Calculations on inverse perovskite Sc3InN (+1% biaxial strain parallel to (001)) with MS2 yield a density of states within about 0.2 eV of the Fermi level of 0.501 states/eV per atom.
Calculations on Sn2SiGeO8 (space group Pmmm) with LAK (remark: doubtful: it includes the strain energy of another functional's geometry) yield a formation energy of -2.08 eV/atom.
With PBE, we obtain for AgCu2AuSn2 (space group I4mm, #107) a density of states within about 0.2 eV of the Fermi level of 0.338 states/eV per atom.
With PET-OMat-S (machine-learned potential), we obtain for Pb2NbTiO6 (space group P4/mmm, #123) (+1.2% biaxial strain parallel to (110)) a volume of 13.4 Å³/atom.
Calculations on Nb2CN (space group Imma, #74) with SevenNet-0 (machine-learned potential) yield a volume of 11.3 Å³/atom.
With r2SCAN, we obtain for TaV2N3 (space group Cm) a density of 9.582 g/cm³, a mean distance to the nearest neighbour of 2.070 Å, a lattice constant a of 7.313 Å, a lattice constant b of 2.828 Å, a lattice constant c of 5.575 Å and a β of the conventional cell of 102.5 °.
Calculations on Pt3CdO6 (space group Cmmm, #65) (same cell size and shape as Pt3ZnO6) with r2SCAN (remark: doubtful) yield a hole mass (harmonic mean over directions) of 0.831 m_e.
Calculations on layered lithium cobalt dioxide with PBEsol yield a calculated smallest direct gap of 1.030 eV.
With PBE, we obtain for RuNiGe2 (space group P21) (-1.5% biaxial strain in the (010) plane) a volume of 13.7 Å³/atom.
Calculations on In2Ga2AsSb3 (space group R3m) with r2SCAN yield a density of states within about 0.2 eV of the Fermi level of 0.054 states/eV per atom.
Calculations on ordered Sn0.5Ge1.5SiN4 (space group Imm2, #44) (-1% biaxial strain parallel to (001)) with PBEsol yield a mean electron effective mass of 0.32 m_e.
With PET-OMat-S (machine-learned potential), we obtain for V6PN2 (space group P-31m, #162) (P-31m-ordered, unlike-pair fraction 33%) a highest zone-centre vibration of the computed cell of 628.5 cm⁻¹ and an energy relative to the P312 order of -5.218 meV/atom.